Simulation summary

With PET-MAD-S 1.6 (machine-learned potential), we obtain for ordered Cd0.2Hg0.4Zn0.4Se(010) surface (space group Imm2) (8.3 Å thick film) a surface energy of 0.30 J/m².
With DFT-HSE06, we obtain for Ca6Mg2O(111) surface (space group Fm-3m) (17.5 Å thick film) (remark: doubtful: it includes the strain energy of another functional's geometry) a surface energy of 0.62 J/m².
Calculations on ZnSiSb2(110) surface (space group I-42d) (6.4 Å thick film) with optB88-vdW (remark: doubtful: it includes the strain energy of another functional's geometry) yield a surface energy of 0.63 J/m².
Calculations on CaPtAl(100) surface (space group P4/nmm) (6.3 Å thick film) with MS0 (remark: doubtful: it includes the strain energy of another functional's geometry) yield a surface energy of 1.15 J/m².
Calculations on the (10-10) surface of Cu5Si (space group P-62m) (15.2 Å film) with PET-OMAD-S (machine-learned potential) yield a surface energy of 1.74 J/m².
With PBEsol+D3(BJ), we obtain for K2LiInAs2(110) surface (space group Cmce) (14.8 Å thick film) (remark: doubtful: it includes the strain energy of another functional's geometry) a surface energy of 0.77 J/m².
With DFT-r2SCAN, we obtain for the (001) surface of americium monophosphide (AmP) (space group Fm-3m) (14.0 Å thick film) a surface energy of 0.82 J/m².
With DFT (LDA), we obtain for In2AlAs2Sb(010) surface (space group Cm) (8.6 Å thick film) (remark: doubtful: it includes the strain energy of another functional's geometry) a surface energy of 0.62 J/m².
Calculations on LiZrSe2(10-10) surface (space group P-3m1) (9.6 Å thick film) with DFT-PBEsol yield a surface energy of 0.64 J/m².
With DFT-r2SCAN, we obtain for Ir2RhCo3(11-20) surface (space group P3m1) (7.9 Å thick film) (remark: doubtful) a surface energy of 2.55 J/m².
With SCAN+rVV10, we obtain for the (100) surface of indium antimony telluride (In3SbTe2) (space group Immm) (8.6 Å thick film) (remark: doubtful: it includes the strain energy of another functional's geometry) a surface energy of 0.48 J/m².
With optPBE-vdW, we obtain for Ca2N2I(010) surface (space group C2/c) (8.1 Å thick film) (remark: doubtful: it includes the strain energy of another functional's geometry) a surface energy of 0.60 J/m².